Calculated properties

formula, symmetry, functional, result
magnesium carbodiimide, I-42d, DFT-r2SCAN, centroid of the Mg-projected phonon DOS 313 cm^-1; centroid of the C-projected phonon DOS 874 cm^-1; centroid of the N-projected phonon DOS 594 cm^-1
Sb2SeTe2, R3m, r2SCAN+rVV10, centroid of the Sb-projected phonon DOS 87 cm^-1; centroid of the Te-projected phonon DOS 92 cm^-1; centroid of the Se-projected phonon DOS 101 cm^-1
monoclinic MnMoO6Sr2, -, r2SCAN+U, centroid of the Sr-projected phonon DOS 126 cm^-1; centroid of the Mn-projected phonon DOS 199 cm^-1; centroid of the Mo-projected phonon DOS 262 cm^-1; centroid of the O-projected phonon DOS 388 cm^-1
AgHfS4Y, Imma, DFT-r2SCAN, centroid of the Ag-projected phonon DOS 76 cm^-1; centroid of the Y-projected phonon DOS 146 cm^-1; centroid of the Hf-projected phonon DOS 108 cm^-1; centroid of the S-projected phonon DOS 247 cm^-1
thallium dodecahydro-closo-dodecaborate, Fm-3, DFT-r2SCAN, centroid of the Tl-projected phonon DOS 36 cm^-1; centroid of the B-projected phonon DOS 716 cm^-1; centroid of the H-projected phonon DOS 1360 cm^-1
AsO4V, P21/c, DFT-r2SCAN, centroid of the V-projected phonon DOS 277 cm^-1; centroid of the As-projected phonon DOS 325 cm^-1; centroid of the O-projected phonon DOS 468 cm^-1
LaPd2Ge2, I4/mmm, DFT-r2SCAN, centroid of the La-projected phonon DOS 99 cm^-1; centroid of the Pd-projected phonon DOS 102 cm^-1; centroid of the Ge-projected phonon DOS 160 cm^-1
ClGdH2O2, P21/m, DFT-r2SCAN, centroid of the Gd-projected phonon DOS 126 cm^-1; centroid of the O-projected phonon DOS 414 cm^-1; centroid of the H-projected phonon DOS 1636 cm^-1; centroid of the Cl-projected phonon DOS 157 cm^-1
HgMg3S4, Pmn21, DFT-r2SCAN, centroid of the Mg-projected phonon DOS 257 cm^-1; centroid of the Hg-projected phonon DOS 57 cm^-1; centroid of the S-projected phonon DOS 237 cm^-1
CdPSbSn, Cc, r2SCAN+rVV10, centroid of the Cd-projected phonon DOS 97 cm^-1; centroid of the Sn-projected phonon DOS 129 cm^-1; centroid of the Sb-projected phonon DOS 121 cm^-1; centroid of the P-projected phonon DOS 275 cm^-1
AlBa3O4, Pnma, DFT-r2SCAN, mean vibrational frequency 271 cm^-1; θD (from mean phonon frequency) 520 K; largest gap in the phonon spectrum 216 cm^-1; vibrational energy at 0 K 50.4 meV/atom; gravimetric heat capacity at constant volume (298 K) 0.331 J/g·K
FeGaO5Sr2, Cmc21, r2SCAN+U, centroid of the Sr-projected phonon DOS 148 cm^-1; centroid of the Fe-projected phonon DOS 231 cm^-1; centroid of the Ga-projected phonon DOS 243 cm^-1; centroid of the O-projected phonon DOS 398 cm^-1